Calculated properties

aluminum vanadium oxide AlVO4 [Cmcm, No. 63] by DFT (LDA) -> harmonic average of the effective mass of holes over crystal directions 1.872 mₑ
V-Mo-W compound V3MoW [Cmcm, No. 63] by HSEsol -> density of states within about 0.4 eV of the Fermi energy 0.800 states/eV per atom, mixing energy relative to V3W2 and V3Mo2 in the I4/mmm structure 3.013 meV/atom
Ca-Sn-Al-Zn compound Ca4Sn6AlZn [P1, No. 1] by optB86b-vdW -> density of states within about 0.4 eV of the Fermi energy 0.475 states/eV per atom
SrAl2O4 [C2], -0.75% biaxial strain in the (010) plane by HSE06+BSE -> 589 nm refractive index with excitonic contributions included 1.760 [measured: unstrained SrAl2O4 (P21): refractive index = 1.649 (at 589 nm, least principal value)]
scandium indium selenide ScInSe2 [Cm, No. 8] by DFT (LDA) -> density of states within about 0.4 eV of the Fermi energy 0.150 states/eV per atom
Hg1 Li2 S3 Se1 Si1 [Cm, No. 8] by DFT-r2SCAN (remark: doubtful) -> harmonic average of the effective mass of holes over crystal directions 1.410 mₑ
yttrium indium bromide YInBr6 [C2, No. 5] by r2SCAN+rVV10 -> mixing energy relative to InBr3 and YBr3 in the C2/m structure 12.41 meV/atom
sodium gallium sulfide NaGaS2 [P-3m1, No. 164] by HSE12 -> calculated minimum direct band gap 3.294 eV
Au1 Br1 Cl1 I1 Na4 [P2/m, No. 10], -0.8% uniaxial strain along [001] by DFT-r2SCAN -> static dielectric constant ε0 7.1
K2NaSc3Se6 [Cm] by DFT-r2SCAN -> ρ 3.862 g cm⁻³, average nearest-neighbor distance 2.827 angstrom, a 6.857 angstrom, lattice parameter b 11.88 angstrom, cell length c 7.836 angstrom, β (conventional cell) 106.9 °
calcium lanthanum selenide CaLa2Se4 [Fd-3m, No. 227], on the lattice of SrLa2Se4 by DFT-PBEsol (remark: without LO-TO splitting) -> highest Γ-point phonon frequency 176 cm^-1
ordered Hf0.5Ti1.5Ge [Fmm2, No. 42] by PET-OMat-S (machine-learned potential) -> Voigt–Reuss–Hill shear modulus 83.24 GPa, modulus of elasticity (Hill average) 204.9 GPa, maximum phonon frequency at Γ (simulation cell) 310.4 cm^-1, mixing energy relative to Hf2Ge and Ti2Ge in the I4/mcm structure 20.46 meV/atom, Hill-averaged Poisson ratio 0.231, isotropic aggregate VP 5.627 km/s
Sr2BaCaMg2P2As2 [Cm] by r2SCAN+D3(BJ) -> harmonic average of the effective mass of holes over crystal directions 0.592 mₑ, maximum phonon frequency at Γ (simulation cell) 338.9 cm^-1, mixing energy relative to SrCaMgPAs and SrBaMgPAs in the Cmc21 structure 17.97 meV/atom
YPd6Ga [P4/mmm] by r2SCAN-L -> density of states within about 0.2 eV of the Fermi energy 0.656 states/eV per atom
HgZn2CdSSe3 [Cm], +1.5% biaxial strain in the (001) plane, other dimensions held by Stillinger-Weber (force field) -> strain energy per atom 5.001 meV/atom, average in-plane normal stress (+ tensile, − compressive) 2.138 GPa
C1 Ge1 Si10 [P3m1, No. 156] by HSE12s -> average volume per atom 18.6 Å^3/atom
Li3AgBr4 [I-42m] by DFT-HSE06 -> calculated band gap 4.51 eV
Sc-Ti compound ScTi5 [P-62m, No. 189] by M06-SX -> density of states within about 0.2 eV of the Fermi energy 0.375 states/eV per atom
beryllium thallium aluminum selenide BeTlAlSe4 [I-4, No. 82] by PET-OMAD-S (machine-learned potential) -> compression modulus 42 GPa
niobium lead carbide Nb2PbC [P6_3/mmc, No. 194], on the lattice of Nb2GaC by DFT-r2SCAN -> average nearest-neighbor distance 2.325 angstrom, average Pb-site bond length (12 nearest neighbors) 3.016 angstrom
calcium lanthanum lithium sulfide CaLaLiS3 [C2/m, No. 12] by GAM (remark: doubtful: it includes the strain energy of another functional's geometry) -> heat of formation -1.60 eV/atom
C1 Cu1 Nb2 S2 [P3m1, No. 156], -0.5% biaxial strain in the (11-20) plane by DFT-r2SCAN -> a 3.352 angstrom, cell length c 8.959 angstrom, ρ 6.172 g cm⁻³, average nearest-neighbor distance 2.219 angstrom, shortest Cu nearest-neighbour distance 2.172 angstrom, longest Cu bond length in the first coordination shell 2.296 angstrom
Zr2PtCuAl4 [Amm2] by WC -> calculated band gap 0.00 eV
anti-K2NiF4-type Ca4P2O by DFT-PBEsol -> second-order elastic constant C33 129.8 GPa, second-order elastic constant C44 40.89 GPa, Hill-averaged Poisson ratio 0.215, isotropic aggregate VP 6.942 km/s, aggregate shear-wave velocity VS 4.182 km/s, Debye temperature from elastic wave velocities 497.7 K